Computed values

gas-phase dissociative electron attachment e⁻ + Zr(tBu)Cl3 → Zr(tBu)Cl2⁻ (rearranged) + Cl
functional: ωB97M-V//ωB97X-D3(BJ)
remark: not checked against measurements; a ground state's spin is unsure; spin-contaminated
0 K thermochemical threshold energy: 4.16 eV

gas-phase dissociative electron attachment e⁻ + Ni(NMe2)2 → Ni(NMe2) + NMe2⁻
functional: PBE0-D3(BJ)//ωB97X-D3(BJ)
remark: not checked against measurements; a ground state's spin is unsure
0 K thermochemical threshold energy: 2.49 eV

gas-phase dissociative ionization e⁻ + BMeBr → BBr + CH3⁺ + 2 e⁻
functional: CCSD(T)//ωB97X-D3(BJ)
remark: not checked against measurements
0 K thermochemical threshold energy: 12.51 eV

gas-phase dissociative electron attachment e⁻ + SeH(OMe) → Se(OMe)⁻ + H
functional: ωB97M-V//ωB97X-D3(BJ)
remark: not checked against measurements
0 K thermochemical threshold energy: 1.12 eV

gas-phase dissociative electron attachment e⁻ + AlMeF2 → AlF2⁻ + CH3
functional: ωB97M-V//ωB97X-D3(BJ)
remark: not checked against measurements
0 K thermochemical threshold energy: 1.65 eV

gas-phase dissociative electron attachment e⁻ + GaH(OMe)2 → Ga(OMe)2 + H⁻
functional: r2SCAN-D4//ωB97X-D3(BJ)
remark: not checked against measurements
0 K thermochemical threshold energy: 2.56 eV

Si(NH3)⁺ formation from gas-phase SiCl(NH3) (e⁻ + SiCl(NH3) → Si(NH3)⁺ + Cl + 2e⁻)
functional: PBE0-D3(BJ)//ωB97X-D3(BJ)
remark: not checked against measurements
0 K thermochemical threshold energy: 10.81 eV

the gas-phase dissociative electron attachment e⁻ + CuCp(PF3) → Cu(PF3)⁻ + Cp
functional: B2GP-PLYP-D3(BJ)//ωB97X-D3(BJ)
remark: not checked against measurements
0 K thermochemical threshold energy: 2.81 eV

electron-induced dipolar dissociation of gaseous HfOCl into O⁻ and HfCl⁺
functional: CCSD(T)//ωB97X-D3(BJ)
remark: not checked against measurements
0 K thermochemical threshold energy: 13.13 eV

the gas-phase dissociative electron attachment e⁻ + FeOCl → FeCl⁻ + O
functional: B2GP-PLYP-D3(BJ)//ωB97X-D3(BJ)
remark: not checked against measurements; a ground state's spin is unsure
0 K thermochemical threshold energy: 3.13 eV

gas-phase dissociative electron attachment e⁻ + TiCl3(NHMe) → TiCl2(NHMe)⁻ + Cl
functional: PBE0-D3(BJ)//ωB97X-D3(BJ)
remark: not checked against measurements
0 K thermochemical threshold energy: 2.89 eV

gas-phase dissociative ionization e⁻ + AlH2(NMe3) → AlH2⁺ + NMe3 + 2 e⁻
functional: PBE0-D3(BJ)//ωB97X-D3(BJ)
remark: not checked against measurements
0 K thermochemical threshold energy: 8.41 eV